Simulation summary

- TaMoS3Se (space group Cm), 2D sheet, 2-layer slab: DFT (r2SCAN) density of states within about 0.2 eV of the Fermi level 0.476 states/eV per atom
- PrCu2Ge2 (space group I4/mmm): DFT (PBEsol) density of states within about 0.2 eV of the Fermi level 1.947 states/eV per atom, spin polarisation near the Fermi level 85.68 %, largest spin moment on one atom 1.913 μB; vs observed: ordered moment 2.53 μB (for Pr)
- Ca3PtAl3Sn2 (space group P-62m), (10-10) surface plane, 6.3 Å thick film: r2SCAN+SOC (remark: doubtful) density of states within about 0.2 eV of the Fermi level 0.720 states/eV per atom
- Ca2CuFeO3Se (space group P4/nmm), (100) surface, 7.6 Å film: DFT (r2SCAN) density of states within about 0.2 eV of the Fermi level 0.124 states/eV per atom, spin polarisation near the Fermi level -44.15 %, largest spin moment on one atom 3.870 μB
- Zr4NbZn5 (space group P4/mmm), (110) surface plane, 4.8 Å thick film: r2SCAN+SOC density of states within about 0.2 eV of the Fermi level 1.093 states/eV per atom
- MoFe4 (space group I4/m), (110) surface plane, 13.5 Å thick film: DFT (PBEsol) density of states within about 0.2 eV of the Fermi level 0.855 states/eV per atom, spin polarisation near the Fermi level -6.18 %, largest spin moment on one atom 2.552 μB
- Ca2MgPt2 (space group Immm): HSEsol density of states within about 0.2 eV of the Fermi level 0.332 states/eV per atom
- Zr4GaPN2 (space group P-6m2), (11-20) surface plane, 6.6 Å thick film: DFT (PBEsol) density of states within about 0.2 eV of the Fermi level 0.538 states/eV per atom
- VPtS4 (space group C2/m), sheet, 1 layer: rVV10 density of states within about 0.2 eV of the Fermi level 0.280 states/eV per atom, spin polarisation near the Fermi level 82.73 %, largest spin moment on one atom 0.971 μB
- MgY2S3 (space group I4/mmm), (110) surface plane, 10.7 Å thick film: hybrid DFT (HSE06) density of states within about 0.2 eV of the Fermi level 0.291 states/eV per atom
- MnAu6Ag2 (space group C2/m), (001) surface plane, 16.4 Å thick film: DFT (PBEsol) density of states within about 0.2 eV of the Fermi level 0.352 states/eV per atom, spin polarisation near the Fermi level -12.33 %, largest spin moment on one atom 4.087 μB
- Y2Pd2In (space group P4/mbm): DFT (LDA) (remark: doubtful) density of states within about 0.2 eV of the Fermi level 0.494 states/eV per atom
- Zr2WGe2 (space group P4/mbm), (100) surface, 10.2 Å film: DFT (r2SCAN) density of states within about 0.2 eV of the Fermi level 0.714 states/eV per atom
- V2S3 (space group R-3c), (11-20) surface plane, 5.6 Å thick film: DFT (r2SCAN) (remark: doubtful: a missing or small moment may come from starting with too little spin, or none) density of states within about 0.2 eV of the Fermi level 0.805 states/eV per atom
- UB12 (space group Fm-3m), (001) surface, 11.1 Å film: r2SCAN+rVV10 density of states within about 0.2 eV of the Fermi level 0.339 states/eV per atom
- Hf2PdAu3 (space group P4mm), (110) surface plane, 4.9 Å thick film: HISS density of states within about 0.2 eV of the Fermi level 0.538 states/eV per atom
- ScZr4N4 (space group I4/m), (001) surface plane, 6.8 Å thick film: hybrid DFT (HSE06) density of states within about 0.2 eV of the Fermi level 0.290 states/eV per atom
- Ba3Ca (space group P-6m2): DFT (PBEsol) density of states within about 0.2 eV of the Fermi level 1.484 states/eV per atom, mean Fermi velocity 1.967 10⁵ m/s
- Ti2NbCN2 (space group I4mm), (110) surface plane, 4.3 Å thick film: r2SCAN+SOC density of states within about 0.2 eV of the Fermi level 0.378 states/eV per atom
- LiVF4 (space group Cmmm): DFT (PBEsol) density of states within about 0.2 eV of the Fermi level 0.706 states/eV per atom, spin polarisation near the Fermi level 100 %, largest spin moment on one atom 1.872 μB
- La4BBrCl4 (space group C2/m): r2SCAN+SOC density of states within about 0.2 eV of the Fermi level 0.439 states/eV per atom
- Zr2MoGe6 (space group C222), (001) surface plane, 13.7 Å thick film: DFT (r2SCAN) (remark: doubtful) density of states within about 0.2 eV of the Fermi level 0.441 states/eV per atom
- Ta4Mo5 (space group I4/mmm), (110) surface plane, 13.6 Å thick film: DFT (PBEsol) density of states within about 0.2 eV of the Fermi level 0.766 states/eV per atom
- Nb4Rh (space group R-3m), (10-11) surface plane, 11.4 Å thick film: DFT (LDA) density of states within about 0.2 eV of the Fermi level 1.059 states/eV per atom